* YNiZn₄ [P6̄m2], Cd replacing Zn (CdZn) (6-fold site), 1 in 24: BEEF-vdW density of states within about 0.4 eV of the Fermi level 0.550 states/eV per atom
* CuAuSn [I4/mmm], Ga replacing Au (GaAu), 1 in 10: r2SCAN+D3(BJ)-ATM density of states within about 0.4 eV of the Fermi level 0.294 states/eV per atom